Simulation summary

compound  space group  case  method  mean screening shift of Au 4f7/2 [eV]
LaAuBi2  P4/nmm  element: Au  r2SCAN  0.20
Au3In  Pmmn  element: Au  r2SCAN  0.08
intermetallic ZrAu3  Pmmn  element: Au  r2SCAN  -0.05
SmAuAs2  P4/nmm  element: Au  r2SCAN  0.17